Formula; Space group; System; Method; Surface energy [J/m²]
RbPb2Sn2; I4/mmm, tetragonal; (101) facet; r2SCAN+rVV10; 0.41